Calculated properties

Q: What does TASK give for a substitutional calcium impurity at the vanadium site in zircon scandium orthovanadate (1/8 substitution)?
A: The total spin moment per cell is 3 μB and the largest atomic spin magnetic moment is 0.765 μB.

Q: What does DFT-PBEsol give for a substitutional cadmium impurity at the aluminum site in Ga$_6$AlAs$_5$Sb$_2$ (R3m) (1/4 substitution) (remark: doubtful: the moment doesn't fit the electron count, so bands are partly filled on this k-mesh)?
A: The total spin moment per cell is 0.630 μB and the largest atomic spin magnetic moment is 0.075 μB.

Q: What does DFT (LDA) give for a neutral indium vacancy (site 2 of 4) in ordered In$_{0.5}$Ga$_{0.5}$S$_{0.125}$Se$_{0.875}$ (Cm) (48-atom supercell) (remark: doubtful)?
A: The total spin moment per cell is 0.106 μB and the largest atomic spin magnetic moment is 0.041 μB.

Q: What does r²SCAN+rVV10 give for a neutral aluminum vacancy (site 1 of 2) in ordered AlTa$_{0.5}$Nb$_{0.5}$O$_4$ (Cm) (36-atom supercell)?
A: The total spin moment per cell is 3 μB and the largest atomic spin magnetic moment is 0.716 μB.